Computed values

| Crystal | Space group | Theory | Remark | Debye temperature ΘD from the average sound velocity [K] |
|---|---|---|---|---|
| AlPtS₂ | R3̄m | GGA-PBEsol | - | 285.7 |
| Hf₂TiCoV₄Ge₄ | Amm2 | PET-OMat-S (machine-learned potential) | - | 304.7 |
| Cd6HgS6Se | R3m | GGA-PBEsol | - | 203.4 |
| ordered MgS₀.₂₅Se₀.₂₅Te₀.₅ | Cm | GGA-PBEsol | - | 221.0 |
| SrPbNb₂O₈ | C2/m | GGA-PBEsol | - | 274.9 |
| RaMgSbH | P3m1 | GGA-PBEsol | - | 224.8 |
| TaPd2 | Cmcm | MACE-MPA-0 (machine-learned potential) | doubtful | 300.5 |
| Nb₃Al₅ | Cmmm | GGA-PBEsol | - | 503.1 |
| MgSc₂In | P4/mmm | HSE06 | - | 373.6 |
| GaAl₃P₃N | Amm2 | MACE-MPA-0 (machine-learned potential) | - | 468.5 |
| Ti6Co4CuAg | I4/mmm | MACE-MPA-0 (machine-learned potential) | - | 346.0 |
| ordered Ge₀.₁₂₅Si₀.₈₇₅ | R3 | GGA-PBEsol | - | 551.5 |